| Formula | Space group | System | Method | avg. NN distance r<sub>NN</sub> [Å] | Distance between the top and bottom atomic planes of the slab [Å] | Closest atom–atom distance [Å] |
|---|---|---|---|---|---|---|
| Cs<sub>2</sub>SnCl<sub>2</sub>I<sub>2</sub> | I4/mmm | (100) facet, 8.3 Å film | hybrid DFT (HSE06) | 3.135 | 5.659 | 2.707 |